## InGaZnO₄ (amorphous, low density, 5.53 g/cm³), H atom (of a hydroxyl; nearest O at 0.968 and 2.69 Å; its O has Zn at 1.97 Å (which has 4 O), Ga at 2.21 Å (5 O), In at 2.25 Å (6 O)) at interstitial H (charge +1; as a hydroxyl; nearest metals Zn at 2.5 Å, Ga at 2.7 Å, In at 2.8 Å, Zn at 2.9 Å and Zn at 3.0 Å)
r²SCAN results
remark: such values missed their lab check, which had only other elements; a learned potential made the glass
²H quadrupole coupling constant C_Q: 0.297 MHz
asymmetry parameter of the nuclear quadrupole interaction: 0.01

## non-crystalline In–Ga–Zn oxide with [In]:[Ga]:[Zn] = 1:3:2, H atom (neighbours Zn at 1.87 Å (which has 3 O), In at 1.95 Å (5 O); nearest O at 2.68 and 2.70 Å) at interstitial H (charge -1; as H on metal; nearest metals Zn at 1.9 Å, In at 1.9 Å, Ga at 2.6 Å, In at 2.8 Å and Zn at 2.8 Å)
r²SCAN results
remark: such values missed their lab check, which had only other elements; a learned potential made the glass; usually not the lowest form at this charge; includes a lasting rearrangement of the glass
²H quadrupole coupling constant C_Q: 0.037 MHz
asymmetry parameter of the nuclear quadrupole interaction: 0.02

## non-crystalline In–Ga–Zn oxide with [In]:[Ga]:[Zn] = 1:1:2, H atom (neighbours Ga at 1.57 Å (which has 3 O), Zn at 2.10 Å (3 O); nearest O at 2.36 and 2.58 Å) at an O vacancy holding two H (charge 0; as two H on metals; the missing O was bonded to 1 In, 1 Ga and 2 Zn; nearest metals In at 1.9 Å, Zn at 2.4 Å, Zn at 2.4 Å, Ga at 2.7 Å and Zn at 3.4 Å)
HSE06 on r2SCAN geometries results
remark: such values missed their lab check, which had only other elements; a learned potential made the glass; includes a lasting rearrangement of the glass
²H quadrupole coupling constant C_Q: 0.067 MHz
asymmetry parameter of the nuclear quadrupole interaction: 0.16

## In-Ga-O in the amorphous phase (In:Ga at. ratio 1:2), H atom (neighbours In at 1.85 Å (which has 4 O), Ga at 1.87 Å (5 O); nearest O at 2.51 and 2.56 Å) at an O vacancy holding one H (charge +1; as H on metal; the missing O was bonded to 2 In and 2 Ga; nearest metals Ga at 1.8 Å, Ga at 2.2 Å, In at 2.3 Å, In at 2.7 Å and Ga at 3.5 Å)
r²SCAN results
remark: such values missed their lab check, which had only other elements; a learned potential made the glass; includes a lasting rearrangement of the glass
²H quadrupole coupling constant C_Q: 0.055 MHz
asymmetry parameter of the nuclear quadrupole interaction: 0.32

## Ga-Zn-O in the amorphous phase (Ga:Zn at. ratio 1:2), H atom (of a hydroxyl; nearest O at 1.033 and 1.43 Å; its O has Zn at 1.98 Å (which has 3 O), Zn at 2.05 Å (5 O), Ga at 2.26 Å (4 O)) at interstitial H (charge -1; as a hydroxyl; nearest metals Zn at 2.3 Å, Zn at 2.4 Å, Ga at 2.6 Å, Ga at 2.6 Å and Ga at 2.9 Å)
HSE06 on r2SCAN geometries results
remark: such values missed their lab check, which had only other elements; a learned potential made the glass; metals trap two of the electrons, and in HSE06 such forms are almost never as stable as charge +1
²H quadrupole coupling constant C_Q: 0.130 MHz
asymmetry parameter of the nuclear quadrupole interaction: 0.06

## glassy In₂O₃, H atom (of a hydroxyl; nearest O at 0.989 and 1.84 Å; its O has In at 2.14 Å (which has 5 O), In at 2.25 Å (6 O)) at interstitial H (charge +1; as a hydroxyl; nearest metals In at 2.7 Å, In at 2.7 Å, In at 2.8 Å, In at 3.1 Å and In at 3.3 Å)
HSE06 on r2SCAN geometries results
remark: such values missed their lab check, which had only other elements; a learned potential made the glass; includes a lasting rearrangement of the glass
²H quadrupole coupling constant C_Q: 0.224 MHz
asymmetry parameter of the nuclear quadrupole interaction: 0.03